Calculated properties

Ba3Pt3Al2ZnIn3 in Cm
functional: r²SCAN
avg. distance from Zn to its 6 NNs: 2.733 angstrom
avg. distance from Al to its 6 NNs: 2.716 angstrom